We ran binary-encounter-Bethe (BEB) theory on Hartree-Fock orbitals with an ωB97M-V threshold on gaseous ZnEt (name: ethylzinc) (remark: not checked against measurements) and found that its maximum total EI cross section is 9.11 Å² and its electron ionization (EI) cross-section peak energy is 70 eV. When gaseous AlF2I (name: difluoroiodoaluminium) is calculated with binary-encounter-Bethe (BEB) theory on Hartree-Fock orbitals with an ωB97M-V threshold (remark: not checked against measurements), the maximum total EI cross section is 8.58 Å² and the electron ionization (EI) cross-section peak energy is 74 eV. We ran binary-encounter-Bethe (BEB) theory on Hartree-Fock orbitals with an ωB97M-V threshold on gaseous InCl(OH2) (name: aquachloroindium) (remark: not checked against measurements) and found that its maximum total EI cross section is 9.74 Å² and its electron ionization (EI) cross-section peak energy is 74 eV. We ran binary-encounter-Bethe (BEB) theory on Hartree-Fock orbitals with an ωB97M-V threshold on gaseous MgF (name: magnesium monofluoride) (remark: not checked against measurements) and found that its maximum total EI cross section is 3.82 Å² and its electron ionization (EI) cross-section peak energy is 64 eV.